Computed values

Task: estimate the HISS result for orthorhombic K4Ca2Cd2Bi3Sb [Fmm2].
Answer: volume 36.3 A^3/atom